Crystal, Space group, Case, Method, Remark, Result
ZrHf2S4Se2, "Cm, monoclinic", "2D slab, 2 layers", PET-OMat-S+D3(BJ) (machine-learned potential), -, cleavage energy 0.43 J/m²
ZnLaMg, "P-62m, hexagonal", "(10-10) surface plane, 6.4 Å film", PBEsol, -, surface energy 1.09 J/m²
TlHCl2, P21/m, "sheet, 2 layers", HISS+SOC, -, ionization potential 7.66 eV
InNiPdY, -, "(110)-oriented film, about 9 Å thick, with Tl for the outermost In", r²SCAN, -, density of states within about 0.2 eV of the Fermi level 0.553 states/eV per atom
In2SbAsS6Se2, "P1, triclinic", -, PBEsol, -, energy of formation -0.20 eV per atom
β-vanadia, -, "Al-on-vanadium substitution (4-fold site), 1 in 8", rVV10, -, net spin moment of the cell 2 μB; largest spin moment on one atom 0.529 μB
SnNi2Pu2, "P4/mbm, tetragonal", "(100) surface plane, 3.5 Å film", PBEsol, not the ground state, mean distance to the nearest neighbour 2.489 Å; distance between the film's outermost nuclei 2.596 Å; shortest distance between two atoms 2.352 Å
MnO2, -, "(001) film, about 10 Å thick, with Se for the outermost O", r²SCAN, -, density of states within about 0.2 eV of the Fermi level 0.212 states/eV per atom; spin polarisation near the Fermi level 89.22 %; largest spin moment on one atom 3.222 μB
Hg3CdSTe3, "Pmm2, orthorhombic", -, r²SCAN, -, lattice constant a 4.544 Å; lattice constant b 4.552 Å; lattice constant c 12.72 Å
Cd2OSe, "Cmc21, orthorhombic", "(110) surface plane, 3.6 Å film", PBEsol, -, electron affinity 3.93 eV
triclinic CaGe2O5, -, "C-on-O substitution (site 4 of 5), 5% C", PBEsol, -, net spin moment of the cell 2 μB
Cu2Sr3Ge3, "Cmcm, orthorhombic", "(110) surface plane, 7.9 Å film", AM05, -, work function 2.32 eV